Computed values

L12 titanium trialuminide (Pm-3m), Pt_Ti center, 1 in every 8 substituted by r²SCAN => average DOS within approximately ±0.4 eV of the Fermi level 0.442 states/eV per atom
Ba2Pt3CuGe4 (C222), Ni substituting for Pt (4-fold site), 1 in 9 by HSE06 => substitutional energy 1.13 eV